Computed values

Formula & System & Theory & Remark & Transition level above valence band of bixbyite In2O3 (+1/0) [eV] \\
\hline
Fe on In's site with added H near the interface of amorphous Al2O3 on bixbyite In2O3(001) & 3.7 Å into the bixbyite In2O3 from interface 1 & hybrid DFT (HSE06) & one site in one model; one charge is only metastable; this method missed its lab check & 2.76 \\